BEEF-vdW predicts that a (11-20)-oriented Ca3Zn2Ga surface (space group P-3m1) (7.7 Å thick film) (remark: doubtful: it includes the strain energy of another functional's geometry) has a surface formation energy of 0.72 J/m^2.
LDA predicts that a (010)-oriented Cr2Ag2SbS6 surface (space group C2/m) (16.1 Å thick film) has an electron affinity χ of 4.81 eV.
r2SCAN+D3(BJ)-ATM gives Se-site Bi in MgCd2S2Se (space group Imm2) (1 out of 5) a calculated largest E_g near the Fermi energy of 0.538 eV and a calculated occupied-unoccupied gap of 0.538 eV.
GGA-PBEsol gives Nb-site Ni in A15 Nb3Ge (1 out of 24) a density of states N(E) averaged over approximately E_F ± 0.4 eV of 0.917 states/eV per atom.
GGA-PBEsol gives a (100)-oriented BaIrPdIn2 surface (space group P4/nmm) (9.3 Å thick film) a density of states N(E) averaged over approximately E_F ± 0.2 eV of 0.604 states/eV per atom.
HSE06 predicts that a (100)-oriented Fe2Co3Ni2 surface (space group C2/m) (7.7 Å thick film) has a density of states N(E) averaged over approximately E_F ± 0.2 eV of 0.290 states/eV per atom, a degree of spin polarisation around E_F of -4.86 % and a maximum atom-resolved spin moment of 3.384 μ_B.
rVV10 predicts that a two-dimensional (2D) nanosheet of HfTiSSe3 (space group Pm) (thickness of 3 layers) has a work function φ of 5.54 eV.
MACE-MPA-0 (machine-learned potential) gives Ir2AlGaO8 (space group Imm2) a ΔE_f of -1.56 eV/atom.